- bare Ir(111), ordered monolayer of the phosphonic acid C10H6F17O3P (R-PO(OH)2 → RPO3H* + ½ H2, R = 1H,1H,2H,2H-perfluorodecyl), 2.24 molecules per nm², 1 per cell: rev-vdW-DF2 (remark: this kind of calculation missed its lab check; such tilts were far too large) tilt angle of the tails relative to the surface normal 52 °
- bare rutile TiO2(110), ordered monolayer of the phosphonic acid C18H39O3P (R-PO(OH)2 → RPO3H* + H*, R = octadecyl, H* on a surface anion), 2.61 molecules per nm², 1 per cell: rev-vdW-DF2 (remark: this kind of calculation missed its lab check; sensitive to the slab's thickness; such tilts were far too large) tilt angle of the tails relative to the surface normal 62 °
- bare WC(0001), ending in W, ordered monolayer of the thiol C6H6S (R-SH → RS* + ½ H2, R = phenyl), 1-molecule cell, 3.42 molecules/nm²: rev-vdW-DF2 (remark: this kind of calculation missed its lab check; such tilts were far too large; a ring has leant over, and binds through its carbons) tilt angle of the tails relative to the surface normal 66 °
- bare monoclinic WO3(001), ordered monolayer of the thiol C11H25NS (R-SH → RS* + H*, R = 11-aminoundecyl, H* on a surface anion), 1.84 molecules per nm², 1 per cell: rev-vdW-DF2 (remark: this kind of calculation missed its lab check; such tilts were far too large; protons moved, so the layer isn't quite the equation's product) tilt angle of the tails relative to the surface normal 71 °